First-principles data

La2AuTl (Pmma) was studied in r²SCAN, where its volumetric mass density equals 9.71 g/cm3, its decomposition energy (negative if stable) equals 49 meV per atom, its cohesive energy per atom equals 4.00 eV per atom and its density of states at the Fermi energy equals 0.96 per eV per atom.

Within r²SCAN+rVV10, CuReO4 (C2/c) is found to have a volumetric mass density of 7.43 g/cm3, a decomposition energy (negative if stable) of 40 meV per atom and a cohesive energy per atom of 5.35 eV per atom. Experimentally, CuReO4 (phase not stated) has a density of 5.7 g/cm³.

LuIrSe3 (Pnma) was studied in r²SCAN, where its volumetric mass density equals 9.60 g/cm3, its decomposition energy (negative if stable) equals 183 meV per atom and its cohesive energy per atom equals 4.86 eV per atom.

Within r²SCAN, Ba2LaNiO5 (Ima2) is found to have a volumetric mass density of 6.33 g/cm3, a decomposition energy (negative if stable) of 25 meV per atom and a cohesive energy per atom of 5.60 eV per atom.

Within r²SCAN, MnNi5Cu3Zn (Cm) is found to have a volumetric mass density of 8.93 g/cm3, a cohesive energy per atom of 4.03 eV per atom and a density of states at the Fermi energy of 0.577 per eV per atom.

MnF3 (Pm-3m) was studied in r²SCAN, where its volumetric mass density equals 3.32 g/cm3, its decomposition energy (negative if stable) equals -99 meV per atom and its cohesive energy per atom equals 4.31 eV per atom. Experimentally, MnF3 (C2/c) has a cohesive energy of 4.12 eV per atom (heats of formation). Experimentally, MnF3 (triclinic, distorted rhombohedral, P-1) has a density of 3.66 g/cm³ (powder, X-ray diffraction).

Within r²SCAN+U, MnAs2O7 (C2) is found to have a volumetric mass density of 4.53 g/cm3 and a decomposition energy (negative if stable) of 20 meV per atom.

Within r²SCAN, BaSi2B2O8 (P-3) is found to have a volumetric mass density of 3.61 g/cm3, a decomposition energy (negative if stable) of 11 meV per atom and a cohesive energy per atom of 6.56 eV per atom.

NaBeP (P6_3/mmc) was studied in r²SCAN, where its volumetric mass density equals 2.04 g/cm3, its decomposition energy (negative if stable) equals -111 meV per atom and its cohesive energy per atom equals 3.34 eV per atom.

CsRbPd (Pnma) was studied in r²SCAN, where its volumetric mass density equals 4.31 g/cm3, its decomposition energy (negative if stable) equals 96 meV per atom and its cohesive energy per atom equals 1.78 eV per atom.

Within r²SCAN, Mo3C2 (Cmcm) is found to have a volumetric mass density of 9.15 g/cm3, a cohesive energy per atom of 6.45 eV per atom and a density of states at the Fermi energy of 0.382 per eV per atom.

Within r²SCAN+rVV10, europium oxyiodide (EuOI) (P4/nmm) is found to have a volumetric mass density of 6.67 g/cm3, a decomposition energy (negative if stable) of -86 meV per atom, a cohesive energy per atom of 4.77 eV per atom and a density of states at the Fermi energy of 0.69 per eV per atom.

lithium hypophosphite (LiH2PO2) (C2/m) was studied in rev-vdW-DF2, where its volumetric mass density equals 1.55 g/cm3.

BiBO3 (R-3c) was studied in r²SCAN+rVV10, where its volumetric mass density equals 6.89 g/cm3 and its cohesive energy per atom equals 5.49 eV per atom.

BaCu6P2 (I4/mmm) was studied in r²SCAN+rVV10, where its volumetric mass density equals 6.83 g/cm3, its decomposition energy (negative if stable) equals 28 meV per atom, its cohesive energy per atom equals 4.15 eV per atom and its density of states at the Fermi energy equals 0.46 per eV per atom.

Within r²SCAN, Cs3NiO2(TeO3) (P-1) is found to have a volumetric mass density of 4.36 g/cm3, a decomposition energy (negative if stable) of 31 meV per atom and a cohesive energy per atom of 3.78 eV per atom.